Calculated properties

Calculations on MgFe2Mo2O8Cl2 in C2/m with r²SCAN+U yield a calculated VBM–CBM gap of 2.28 eV.